Calculated properties

Ag2P4Sr3Zn2 (P-3m1, No. 164) / r2SCAN / density of states within about 0.4 eV of the Fermi level: 0.064 states/eV per atom